DFT results

formula & symmetry & case & functional & remark & result \\
\hline
amorphous In-Ga-Zn oxide (In:Ga:Zn = 2:2:1) & - & Ga atom (bonded to 4 O; 3.86 Å from the defect) at interstitial H (charge +1; as a hydroxyl; nearest metals Ga at 2.4 Å, In at 2.5 Å, Ga at 2.7 Å, Ga at 2.8 Å and In at 3.2 Å) & DFT (r2SCAN) & such values missed their lab check; a learned potential made the glass & nuclear quadrupole coupling constant C_Q of ⁷¹Ga 18.2 MHz; ηQ 0.74 \\
Co(tmeda)Cl2 adsorbed on Co(0001) & - & tmeda: tetramethylethylenediamine & rev-vdW-DF2 & a bond is so stretched that an adsorbate may be little more than its pieces; some starts fell apart, so it may be short-lived & ΔE_ZPE,ads 0.02 eV; Bader net charge Q_ads -0.45 e; work-function difference between the surface with and without the adsorbate, one adsorbate per 1.33 nm² -1.74 eV; highest-frequency harmonic mode of the adsorbate 3057 1/cm \\
protonolysis reaction Ga(C2H5)3(g) + HCOOH(g) → Ga(C2H5)2(HCOO)(g) + C2H6(g) & - & - & PW6B95-D3(BJ)//ωB97X-D3(BJ) & the same calculation in ωB97M-V missed its lab check on activation energies & 298 K activation enthalpy for the singlet channel measured from the separated-reactant asymptote -31.4 kJ mol⁻¹ \\
theta-TaN & P-6m2 & germanium–vacancy complex (Ge_{Ta}–V_{Ta}), at the global minimum of its migration energy profile & DFT (PBEsol) & not checked against measurements & m_loc (solute) 0.0 Bohr magnetons; change in total magnetic moment due to the defect 0.0 Bohr magnetons \\